Computed values

We ran DFT-HSE06 on Ag2HgO2 [C2/c, no. 15] and found that its formation enthalpy is -0.13 eV per atom.
We ran DFT-r2SCAN on KSnAs [P63mc, no. 186] and found that its ρ is 4.03 g cm⁻³ and its cohesive energy is 2.80 eV per atom.
When Na3Os2O7 [I4/mmm] is calculated with DFT-r2SCAN, the modulus of rigidity is 61 GPa and the E-modulus is 159 GPa.
We ran DFT-r2SCAN on double perovskite Ba2MnMoO6 [Fm-3m] and found that its formation enthalpy is -2.68 eV per atom.
When Sr3MnCrN4 [C2, no. 5] is calculated with r2SCAN+rVV10, the formation enthalpy is -0.88 eV per atom.
When Ra2PbCoO6 [I4/mmm] is calculated with r2SCAN+U, the magnetic moment per atom is 0.00 μB per atom.
We ran r2SCAN+rVV10 on RbScF4 [P4/mmm, no. 123] and found that its volume per atom is 17.7 Å^3/atom.
When Yb4Sb2O [I4/mmm, no. 139] (U: 5, valence: 2) is calculated with r2SCAN+U, with Yb²⁺ and U = 5 eV, the r2SCAN+U bandgap with 4f electrons treated as valence is 0.20 eV.